First-principles data

chalcopyrite AgAlTe2; DFT (r2SCAN); mean electron effective mass 0.14 m_e
LiCuTa2O6 (R-3), (2+2) SL; DFT (PBE); mean electron effective mass 0.63 m_e